First-principles data

[DFT (r2SCAN)] Ru [P63/mmc], free-standing 1.07 nm thick (0001) film, 5 atomic layers, with 7.9 F atoms/nm² adsorbed in an ordered layer on the top face (remark: not checked against measurements): surface binding energy per adsorbed F atom with respect to ½ F2 (negative if favourable, not ZPE-corrected) = -3.19 eV
[DD-r²SCAN] monoclinic ZrO2 [P21/c], Ni on Zr's site, in its lowest form at each charge (remark: the supercell may bias an open shell's anisotropy; not checked against measurements): rate of change of the formation energy with equibiaxial tensile strain in (001), charge -2, Fermi level at the top of the valence band = -30 meV/%, strain sensitivity of the charged-state formation energy at the VBM, q = -2, uniaxial tensile stress along [100], signed per unit tensile strain = -90 meV/%
[DFT (r2SCAN)] quartz (SiO2) [P3221, no. 154], Sn on the Si site next to As on the Si site (Sn_Si–As_Si), net charge +1 e: partial charge q from Bader analysis of one O atom 3.1 Å away from the defect center, the lower in signed value of 2 types there = -1.62 e, O QTAIM charge (single atom, 3.1 Å from the defect centre, higher-valued of 2 site types there) = -1.41 e, Bader charge of one Si atom 3.5 Å from the defect center = 3.23 e, Bader charge of one Si atom 3.6 Å from the defect center = 3.22 e, Bader charge of one Si atom 3.9 Å from the defect center = 3.23 e, Bader charge of one Si atom 4.0 Å from the defect center = 3.22 e
[r²SCAN with semicore states] amorphous 1:3:6 indium-gallium-zinc oxide, O atom (bonded to 1 Ga and 3 Zn at 1.85 to 2.13 Å), quenched sample no. 4, free of defects (remark: such values missed their lab check; a learned potential made the glass): ¹⁷O quadrupolar coupling constant C_Q = 1.85 MHz
[LAK on r²SCAN geometries] amorphous In-Ga-Zn oxide (In:Ga:Zn = 10:1:1), In atom (bonded to 5 O and 1 H; to 5 O without the defect; 2.24 Å from the defect) at interstitial H (charge -1; as H on metal; nearest metals In at 1.9 Å, In at 2.2 Å, In at 2.5 Å, In at 3.4 Å and In at 3.6 Å) (remark: such values missed their lab check, which had only other elements; a learned potential made the glass; usually not the lowest form at this charge; includes a lasting rearrangement of the glass): ¹¹⁵In nuclear quadrupole coupling constant (C_Q) = 174 MHz
[RPBE//rev-vdW-DF2] an adlayer of atomic H on Ni/Si-terminated NiSi(111), 1.16 nm² cell (remark: not checked against measurements): adlayer formation energy per adsorbate at 0.9/nm², with gas-phase H2 as the reference state = -0.53 eV, adlayer formation energy per adsorbate at 2.6/nm², with gas-phase H2 as the reference state = -0.53 eV, adlayer formation energy per adsorbate at 5.2/nm², with gas-phase H2 as the reference state = -0.32 eV, adlayer formation energy per adsorbate at 7.8/nm², with gas-phase H2 as the reference state = -0.17 eV, adlayer formation energy per adsorbate at 13.0/nm², with gas-phase H2 as the reference state = -0.07 eV, adlayer formation energy per adsorbate at 15.5/nm², with gas-phase H2 as the reference state = 0.00 eV
[CCSD(T)//ωB97X-D3(BJ)] reaction of AlH(CH3)2 with HCOOH to form Al(HCOO)(CH3)2 and H2 in the gas phase: ΔrH(298 K) = -203.3 kJ mol⁻¹
[RPBE//rev-vdW-DF2] atomic I adsorbed on Ru/Si-terminated CsCl-type RuSi(110) (remark: the same calculation in rev-vdW-DF2 missed its lab check on binding energies): ΔG of adsorption at 200 °C and a pressure of 10 Pa, harmonic adsorbate model = -1.13 eV, ΔG of adsorption at 300 °C and a pressure of 10 Pa, harmonic adsorbate model = -0.93 eV, ΔG of adsorption at 400 °C and a pressure of 10 Pa, harmonic adsorbate model = -0.72 eV
[HSE06 on r²SCAN geometries] In-Zn-O in the amorphous phase (In:Zn at. ratio 5:1), O atom (bonded to 5 In; 3.91 Å from the defect) at an O vacancy (charge +2; the missing O was bonded to 3 In; nearest metals In at 2.0 Å, In at 2.3 Å, In at 2.7 Å, In at 3.2 Å and In at 3.3 Å) (remark: such values missed their lab check; a learned potential made the glass): ¹⁷O quadrupolar coupling constant C_Q = 2.67 MHz
[rev-vdW-DF2] the reaction Al(acac)Cl* → AlCl* + acac* on Al-terminated RuAl(100), acac: acetylacetonate (remark: this method missed its lab check): activation barrier relative to the adsorbed reactant = 1.90 eV
[r²SCAN+rVV10//rev-vdW-DF2] Ta(N(CH3)2)4 on Al-terminated Al3Ta(110) (remark: the same calculation in rev-vdW-DF2 missed its lab check): formation energy (reference phases: Ta(s), CH4(g), NH3(g), H2(g)) = 5.86 eV
[rev-vdW-DF2 on r²SCAN+rVV10 geometries] one Ga atom on a substrate-free 1T-PtS2 single layer with an isolated S vacancy in the upper atomic plane of S (remark: not checked against measurements; a trap on the path costs more to leave; from below, a trap on the path costs more to leave): through-layer migration barrier for an atom landing on the upper face, relative to its landing site = 1.61 eV, Ea for penetration of the sheet from below, from the landing site = 1.31 eV
[DFT (r2SCAN)] zinc-blende GaAs [F-43m, no. 216], N interstitial (N_i), net charge -1 e (remark: such values missed their lab check; one k-point can split like atoms by about 0.3 eV): As 3d binding-energy shift from the defect-free crystal in the initial-state approximation (average of 2 atoms 5.0 Å from the defect center) = -0.33 eV
[transition-state theory on r²SCAN+rVV10] Cl-covered Si(001)-2×1, reaction GeCl2(g) + Cl* → GeCl3* (insertion in a surface bond) at a surface Si atom, 2.36 nm² cell (remark: not checked against measurements): base-10 logarithm of the forward reaction rate (s⁻¹ per vacant site) for the gaseous reactant at 1 Torr and 400 °C = -3.3, base-10 logarithm of the forward reaction rate (s⁻¹ per vacant site) for the gaseous reactant at 1 Torr and 600 °C = -2.2, base-10 logarithm of the forward reaction rate (s⁻¹ per vacant site) for the gaseous reactant at 1 Torr and 800 °C = -1.5, base-10 logarithm of the forward reaction rate (s⁻¹ per vacant site) for the gaseous reactant at 1 Torr and 1000 °C = -1.0, log_10 k(400 °C) for barrier crossing by the adsorbed reactant (k in s⁻¹) = 5.4, log_10 k(600 °C) for barrier crossing by the adsorbed reactant (k in s⁻¹) = 6.8
[B3LYP-D4/C-PCM] the first transition state in the aqueous oxidation of the Si-Si bond of SiH(GeH3)2-SiH3 (a cluster model of SiGe) by HO2⁻, 3 further explicit waters, etchant at 1 mol/L, multistep oxidation; at this point: Si-O forms: d(Si–Si) for the bond to the leaving group = 2.341 Å, magnitude of the unstable-mode frequency = 53 1/cm
[a collision-limit estimate on ωB97M(2)//PBE0-D3(BJ)] gas-phase reaction [Y(tBu)3]2 → 2 Y(tBu)3 (remark: not checked against measurements): log10 of the upper limit to the high-pressure-limit rate constant (s⁻¹) at 200 °C = 0.4, log10 of the upper limit to the high-pressure-limit rate constant (s⁻¹) at 300 °C = 4.0, log10 of the upper limit to the high-pressure-limit rate constant (s⁻¹) at 400 °C = 6.6
[ωB97M-V/C-PCM//B3LYP-D4] reaction of the SnO2 model cluster Sn(OH)3-OSn(OH)3 with HF2⁻ and NH4⁺ in water that breaks the Sn–O bond, 1 M pre-complexed etchant, +3 explicit H2O, new metal-ligand bond forms first (remark: this method missed its lab check; includes the metal's uptake of water; the metal may hold too few waters; forms with a further bridge, which can be much lower, were left out): complexation free energy at 25 °C (reactant complex minus separated reactants) = -67.4 kJ mol⁻¹, Gibbs free energy of the first transition state (Sn-F bond formation and H transfer) relative to the separated reactants at 25 °C = -41.3 kJ mol⁻¹, free-energy difference at 25 °C (first intermediate, with the bond intact and a non-water entering group attached to the metal, minus separated reactants) = -115.3 kJ mol⁻¹, ΔG(isolated reactants → TS2) at 25 °C (Sn-F formation and 2 H transfers in TS2) = -75.9 kJ mol⁻¹, G_rel of intermediate 2 after coordination of a new non-water ligand to the metal and before bond cleavage (25 °C, reference: separated reactants) = -145.7 kJ mol⁻¹, ΔG(TS3, Sn–O cleavage) vs. separated reactants at 25 °C = -89.3 kJ mol⁻¹
[r²SCAN + transition-state theory] oxygen vacancy (V_O) in amorphous gallium zinc oxide with Ga:Zn = 1:2, model 4 (156 atoms/cell) (remark: a learned potential made the glass; not checked against measurements): common logarithm of the defect's effective diffusion coefficient in cm² s⁻¹, 100 °C, EF = EC, trapping at charge 0 included = -25.3, common logarithm of the defect's effective diffusion coefficient in cm² s⁻¹, 200 °C, EF = EC, trapping at charge 0 included = -19.7, common logarithm of the defect's effective diffusion coefficient in cm² s⁻¹, 300 °C, EF = EC, trapping at charge 0 included = -16.1, common logarithm of the defect's effective diffusion coefficient in cm² s⁻¹, 400 °C, EF = EC, trapping at charge 0 included = -13.7
[hybrid DFT (HSE06)] 1T-TiTe2, r²SCAN geometry (remark: without dispersion, so weakly bound layers or chains may lie too far apart; the lattice has imaginary phonons at 295 K in one or more functionals): Fermi velocity averaged over the Fermi surface = 5.34 ×10⁵ m/s
[DFT (r2SCAN)] molecular O2 trapped interstitially in an amorphous In/Ga/Zn oxide, In:Ga:Zn = 2:1:1, charge 0, as a triplet O2 molecule, with O bonded to no metal, and O bonded to Zn at 2.49 Å (remark: a learned potential made the glass): bond distance R_O–O = 1.217 Å, largest harmonic vibrational wavenumber with only the defect atoms free to move = 1496 1/cm, avg. Bader charge per atom of that O = -0.08 e
[LDA + Kubo-Greenwood on PBEsol geometries] PdSi [Pnma], randomly placed Si vacancies, 6.2 per 100 lattice sites, or 12% of the Si sites, atoms at rest, averaged over directions (remark: not checked against measurements; a cell changed shape, which a film might not allow): residual electrical resistivity = 94.0 μΩ-cm, ρ_res/c (c = defect concentration) = 15 μΩ cm per % of sites
[hybrid DFT (HSE06)] Al on Ga's site with added H near the interface of amorphous SiO2 on amorphous InGaZnO4 (model 2), 4.1 Å into the amorphous InGaZnO4 from interface 1 (remark: one site in one model; shallow levels aren't counted): thermodynamically stable charge state for all Fermi levels in the gap of amorphous InGaZnO4 = 1 e
[r²SCAN+rVV10//rev-vdW-DF2] Co(CH2CHCH2)(CO)3 adsorbed on the Co/Si termination of CoSi(100) (remark: the same calculation in rev-vdW-DF2 missed its lab check; the energy of spin polarization is rev-vdW-DF2's; some starts fell apart, so it may be short-lived; the slab's lower magnetic state isn't used): energy of adsorption (negative = exothermic) = -2.34 eV, formation energy (reference phases: Co(s), CH4(g), H2O(g), H2(g)) = 8.08 eV
[hybrid DFT (HSE06)] H_i in a melt-quenched a-InGaZnO4 model, dT/dt = -3 K/ps during the quench, averaged over 4 sites with In1Ga1 surroundings (remark: a learned potential made the glass; not checked against measurements; in r2SCAN it would probably ionise first at some sites): ΔE‡ of the lowest-barrier H hop among metals, defect charge -1 = 0.72 eV
[ωB97X-D3(BJ)] gaseous SiH3(dmp), name: (3-dimethylaminopropyl)silane: minimum center–ligand bond length r(Si–H) = 1.487 Å, longest centre–ligand distance r_max(Si–H) = 1.501 Å, centre-to-ligand Si–C distance = 1.888 Å, r(Si-N) = 2.752 Å, min ∠C-Si-H = 104 °, largest angle subtended at Si by C and H = 115 °
[r²SCAN+rVV10] clean amorphous HfO2 surface, etch step NF3(g) → 2 F (each on 1 Hf) + NF (on 1 O) (NF3 breaking its N-F bond), cell area 1.19 nm² (remark: not checked against measurements; one patch of a glass that a learned potential made): binding energy of the reactant on the surface before reaction (negative if bound) = -0.60 eV, energy change from the separated reactants to the product = -5.05 eV
[ωB97X-D3(BJ)] oxidative addition Co(CO)2(NO)(g) + HCl(g) → CoHCl(CO)2(NO)(g) (remark: spin-contaminated): q(Co) (Hirshfeld, reactant 1) = 0.10 e
[r²SCAN+rVV10] antipolar orthorhombic (Pbca) Hf0.5Zr0.5O2 doped with 6.25 cat.% La, charge-compensated by oxygen vacancies on 1.56% of the O sites, εxx = εyy = -3% referred to the polar phase's (001) plane, this phase's own lowest-energy orientation, one SQS realization, Hf15Zr15La2O63: mean qB(La) = 2.13 e, mean qB(Hf) = 2.72 e, mean qB(Zr) = 2.68 e, mean qB(O) = -1.35 e
[ωB97M-V/SMD//B3LYP-D4] the aqueous cleavage of the Si-F bond of Si(SiH3)3-F (a cluster model of silicon after a halogen's etch) by water (helped by HF), 3 further explicit waters, etchant at 1 mol/L, associative path (remark: this method missed its lab check): gas-phase electronic energy component of the Gibbs free energy of activation at 25 °C = 47.9 kJ mol⁻¹, continuum solvation correction ΔΔG_solv to the free-energy barrier at 25 °C = -35.9 kJ mol⁻¹, ZPE part of the Gibbs barrier (25 °C) = -0.6 kJ mol⁻¹, thermal enthalpy contribution to the Gibbs free energy of activation at 25 °C = -1.3 kJ mol⁻¹, −TΔS‡ at 25 °C = 58.1 kJ mol⁻¹
[RPBE//r²SCAN+rVV10] bare wurtzite ZnO(10-10), ligand transfer O* + Htfac → O-H* + tfac* (tfac = trifluoroacetylacetonate), which hands tfac to a top Zn atom (originally bonded to 3 O), 1.34 nm² cell (remark: not checked against measurements; a higher saddle may lie on the way; a lower path may exist; the saddle covers only a later part of the step; the saddle covers only part of the step; the saddle may be that of another motion): reverse activation energy = 0.52 eV
[optB88-vdW on rev-vdW-DF2 geometries] clean Cu2O(111) surface, ordered monolayer of the sulfonic acid C12H26O3S (R-SO3H → RSO3* + H*, R = dodecyl, H* on a surface anion), grafting density 4.84 molecules/nm², 3 per simulation cell (remark: not checked against measurements; a non-stoichiometric surface may be more stable; not every molecule is bonded to the surface; protons moved, so the layer isn't quite the equation's product; includes a rearrangement of the surface): reaction energy per molecule relative to the uncoated surface and gas-phase molecules (negative = favorable) = -3.05 eV
[r²SCAN+rVV10] amorphous sp² network of BN, reaction B-N + HF → B-F + H-N of one molecule with one B-N bond, minimum over the sampled bonds of this type (remark: barely checked against measurements; the glass is a bond-switching model; probably about 0.2 eV too low, to judge by coupled cluster on molecules; the molecule may have easier ways to react): TS energy (relative to the isolated molecule and bare glass) = -0.64 eV